- LaIn6 [P4/nbm]: MACE-MPA-0 (machine-learned potential) formation energy -0.2 eV atom⁻¹
- tetragonal La10Sn4O3 [I4/mmm], point defect La_i^0, periodic cell with 34 atoms: optB88-vdW density of states within about 0.4 eV of the Fermi energy 0.864 states/eV per atom
- Co4B3 [C2/c]: PBEsol density of states within about 0.4 eV of the Fermi energy 0.993 states/eV per atom, electron spin polarization in an energy window around EF -18.68 %, largest atomic spin magnetic moment 0.259 Bohr magnetons
- monoclinic NiRh7Pd2 [C2]: r2SCAN magnetic moment 0.3 μB per atom